First-principles data

- Pd3Cu (space group Cmmm, No. 65), using the Ni3Cu cell parameters: LDA (remark: doubtful) average Fermi velocity 4.687 10⁵ m/s
- TiGa3 (space group Pm-3m, No. 221): SCAN (remark: doubtful) average Fermi velocity 6.224 10⁵ m/s
- BaGe (space group Cmcm, No. 63): GGA-PBEsol (remark: doubtful) average Fermi velocity 3.055 10⁵ m/s
- In2NP (space group P-3m1): r²SCAN (remark: doubtful) average Fermi velocity 7.325 10⁵ m/s
- Se (space group Pmc21), at 1.5 GPa: PBE+D3(BJ) (remark: doubtful) average Fermi velocity 11.69 10⁵ m/s
- Ir3Pb (space group Pm-3m, No. 221): LDA (remark: doubtful) average Fermi velocity 2.301 10⁵ m/s
- ordered Zr0.5Ti0.5Ge (space group R-3m, No. 166), +1.6% strain along the [0001] axis, no transverse cell relaxation: rev-vdW-DF2 (remark: doubtful) average Fermi velocity 3.727 10⁵ m/s
- AuCu3-type YSn3 (space group Pm-3m, No. 221), ε_[111] = -3.6%, uniaxial: GGA-PBE average Fermi velocity 6.744 10⁵ m/s, elastic strain energy 6.832 meV per atom, uniaxial stress (tension positive) -2.536 GPa
- ScAlAs2 (space group P4/mmm, No. 123): GGA-PBE average Fermi velocity 5.747 10⁵ m/s
- FePt2Ni (space group P4/mmm, No. 123), under biaxial strain of +3% in the (110) plane, other dimensions fixed: GGA-PBE (remark: doubtful) average Fermi velocity 3.144 10⁵ m/s
- HfZrN2 (space group P-6m2), +2.25% biaxial strain in the (10-10) plane, other dimensions held: LDA (remark: doubtful) average Fermi velocity 4.641 10⁵ m/s
- CuSn (space group P4/mmm, No. 123): GGA-PBEsol (remark: doubtful) average Fermi velocity 11.63 10⁵ m/s